According to LC-ωPBE-D3(BJ)/SMD//B3LYP-D4 with no outer waters, the aqueous conversion of [WO2(H2PO4)2(OH)(H2O)]⁻ (distorted octahedral, singlet, ligand bound by 2 phosphoryl O, protonated at phosphoryl O ×4) to [WO(HPO4)(H2PO4)(OH)2]⁻ (octahedral, singlet, ligand bound by 3 phosphoryl O, protonated at phosphoryl O ×3) (balanced by liquid water; ligand, in any protonation state: phosphate) (remark: not checked against measurements) has a ΔG⦵ at 25 °C of 25.0 kJ/mol.

At the ωB97M-V/SMD//B3LYP-D4 with no outer waters level, the aqueous conversion of [Cu(C7H6N2)(H2O)5]²⁺ (octahedral, doublet, ligand bound by 1 ring N, protonated at ring N) to [Cu(C7H6N2)(H2O)4]²⁺ (square pyramidal, doublet, ligand bound by 1 ring N, protonated at ring N) (balanced by liquid water; ligand, in any protonation state: benzimidazole) (remark: not checked against measurements) shows a ΔG⦵ at 25 °C of 3.1 kJ/mol.

According to ωB97M-V/SMD//B3LYP-D4 with no outer waters, the aqueous conversion of [Ba(NO3)(OH)(H2O)7] (roughly tricapped trigonal prismatic, singlet, ligand bound by 1 O) to [Ba(NO3)(OH)(H2O)6] (dodecahedral, singlet, ligand bound by 1 O) (balanced by liquid water; ligand, in any protonation state: nitrate) (remark: not checked against measurements) has a ΔG⦵ at 25 °C of 0.7 kJ/mol.

According to ωB97M-V/SMD//B3LYP-D4 with no outer waters, the aqueous conversion of [Sb(C2H4NO2)2(OH)(H2O)] (distorted pentagonal pyramidal, singlet, ligand bound by 2 amine N and 2 carboxyl O) to [Sb(C2H4NO2)2(OH)] (seesaw, singlet, ligand bound by 2 amine N and 1 carboxyl O) (balanced by liquid water; ligand, in any protonation state: glycinate) (remark: not checked against measurements) has a ΔG⦵ at 25 °C of -2.4 kJ/mol.